Computed values

| Formula | Space group | Case | Theory | Remark | Result | measured |
|---|---|---|---|---|---|---|
| ordered ZrBr₁.₅Cl₂.₅ | P1, #1 | - | TPSS | doubtful | hole mass (harmonic mean over directions) 3.220 m_e | - |
| Cu2O | Pn-3m | (111) surface, 4.9 Å film | PBEsol | - | mean distance to the nearest neighbour 1.824 Å; distance between the film's outermost nuclei 3.911 Å; shortest distance between two atoms 1.804 Å | - |
| Pb2 Se2 Sn1 Te1(110) slab | I4/mmm, #139 | 12.2 Å film | PBE | doubtful: it includes the strain energy of another functional's geometry | surface energy 0.15 J/m2 | - |
| Ge1 N4 Si2 | P2₁/m, #11 | neutral nitrogen self-interstitial, 28-atom cell | PBEsol | - | net spin moment of the cell 1 μB; largest spin moment on one atom 0.291 μB | - |
| cotunnite-type CaF₂(010) slab | - | 7.3 Å film | vdW-DF-C09 | - | surface energy 0.92 J/m2 | CaF2 (fluorite, Fm-3m): surface energy = 0.45 J/m² (controlled cleavage) |
| O2 Pb1 Sn1 | P4/nmm, #129 | nanosheet, 4 layers | PBE0@PBE | - | calculated band gap 1.95 eV | - |
| L12 Ni3Fe | Pm-3m | (111) surface, 6.0 Å film | PBEsol | - | density of states within about 0.2 eV of the Fermi level 0.913 states/eV per atom; spin polarisation near the Fermi level -65.90 %; largest spin moment on one atom 2.953 μB | - |
| Ge1 Si1 W1 | Cm, #8 | aluminum dopant on a germanium site (site 2 of 5), 1 in 15 | r²SCAN | - | substitution energy -0.88 eV | - |
| In3 P1 Sb2 | Imm2, #44 | - | PET-OMat-S (machine-learned potential) | - | shear modulus (Hill average) 22.15 GPa; Young's modulus (Hill average) 56.79 GPa; Poisson's ratio (Hill average) 0.282; Vickers hardness (empirical estimate) 3.344 GPa; longitudinal speed of sound in a polycrystal 3.740 km/s; transverse speed of sound in a polycrystal 2.061 km/s | - |
| Si1 Te1 Zr1 | P4/nmm, #129 | selenium dopant on a tellurium site, 1 in 16 | PBE+D3(BJ) | - | lattice constant a 3.706 Å; lattice constant c 8.957 Å; mean distance from the doped site to its 4 nearest neighbours 2.757 Å; change in volume per atom -0.812 % | - |
| Sr2MgWO6 | I4/m | (100) surface, 8.3 Å film | PBEsol | - | ionization energy 5.41 eV | - |
| Cd3SeS2 | Imm2 | - | PBEsol | - | hole mass (harmonic mean over directions) 0.224 m_e; highest zone-centre vibration of the computed cell 285.0 cm⁻¹; energy of mixing from CdSe and CdS in the F-43m structure 3.179 meV/atom | - |